Simulation summary

Within DFT (r2SCAN), cubic InPb$_3$ (Pm-3m) is found to have a magnetization M of 0.0 Bohr magnetons per atom.

Within DFT (r2SCAN), rhombohedral La$_3$Ru$_2$CuI (R3m) is found to have a magnetization M of 0.0 Bohr magnetons per atom.